First-principles data

## an O dangling bond (backed by one Si) with added CH3 near the interface of SiO2 on Si(001) (model 2), 3.8 Å into the amorphous SiO2 from interface 2
HISS results
remark: one site in one model; the site was built around H, so may be tight; a lower structure may be missing; not checked against measurements
CH₃ binding energy (positive = bound) vs. the free radical, charge state 0 before and after: 3.50 eV

## a Si dangling bond (backed by three O) with added CH3 near the interface of SiO2 on the polar faces of 4H-SiC, 4.6 Å into the amorphous SiO2 from interface 1, the Si face, (0001), of 4H-SiC against SiO2
HISS results
remark: one site in one model; the site was built around H, so may be tight; a lower structure may be missing; not checked against measurements
CH₃ binding energy (positive = bound) vs. the free radical, charge state 0 before and after: 3.96 eV
binding energy (positive if bound) relative to a free CH3 radical (Fermi level at the VBM of 4H-SiC): 1.55 eV
binding energy (positive if bound) relative to a free CH3 radical (Fermi level at mid-gap of 4H-SiC): 3.39 eV
binding energy (positive if bound) relative to a free CH3 radical (Fermi level at the CBM of 4H-SiC): 3.91 eV